Calculated properties

Calculations on MgAu2GeS2Se2 (C2) with DFT-r2SCAN (remark: without LO-TO splitting) yield a highest zone-center phonon frequency of 382 cm⁻¹.

Calculations on LiAgB2S4 (I-4, No. 82) with MACE-MPA-0 (machine-learned potential) (remark: without LO-TO splitting) yield a highest zone-center phonon frequency of 601 cm⁻¹.

With DFT-HSE06, we obtain for WNbMo3 (R3m, No. 160) (remark: without LO-TO splitting) a highest zone-center phonon frequency of 256 cm⁻¹.

Calculations on ScNb2Mg (P4/mmm, No. 123) with BEEF-vdW (remark: without LO-TO splitting) yield a highest zone-center phonon frequency of 317 cm⁻¹.

Calculations on Bi3AsSe6 (R3m, No. 160) with MACE-MPA-0+D3(BJ) (machine-learned potential) (remark: without LO-TO splitting) yield a highest zone-center phonon frequency of 217 cm⁻¹.

Calculations on RbKZn2P2 (P-3m1) with PET-OMAD-S (machine-learned potential) (remark: without LO-TO splitting) yield a highest zone-center phonon frequency of 319 cm⁻¹.

With GFN1-xTB (tight binding), we obtain for In3Al2P4N (R3m, No. 160) (remark: without LO-TO splitting) a highest zone-center phonon frequency of 523 cm⁻¹.

Calculations on Rh3Sn (I4/mmm, No. 139) (-3% biaxial strain in the (100) plane) with DFT-PBEsol (remark: without LO-TO splitting) yield a highest zone-center phonon frequency of 247 cm⁻¹.